Computed values

| crystal | space group | method | calculated band gap [eV] |
|---|---|---|---|
| Ca2TeF2 | P-3m1 | HSE06 | 2.4 |